With rev-vdW-DF2, we obtain for a SiH₃CH₃ adsorbate on Si-terminated TaSi₂(101̄2) bearing 15.7 F atoms nm⁻² (slab area 1.53 × 10⁻¹⁴ cm² per cell) (remark: the surface itself rearranges; the layer rearranges into a lower form than its reference; the layer has a lower arrangement that the search missed; the search may have missed a lower arrangement of the layer; may include a further rebuilding of the surface) a d_min(H–Ta), adsorbate H to surface Ta of 2.04 angstrom, a longest C–H bond in the adsorbed species of 1.10 angstrom, a d_C–Si of the adsorbed species of 1.86 angstrom and a longest Si–H bond in the adsorbed species of 1.61 angstrom.